When the complex formed by a N interstitial and Y replacing Al in AlN (charge +1, spin 1, about C1 symmetry, nucleus: Y with 6 N at 2.14 to 2.64 Å, part of the defect, 2.31 Å from the atom with the most spin) is calculated with HSE06 (remark: the isotropic part lacks core polarization), the principal ⁸⁹Y hyperfine value (smallest in size) is 2.38 MHz, the principal ⁸⁹Y hyperfine value (middle in size) is 8.81 MHz and the principal ⁸⁹Y hyperfine value (largest in size) is 9.11 MHz.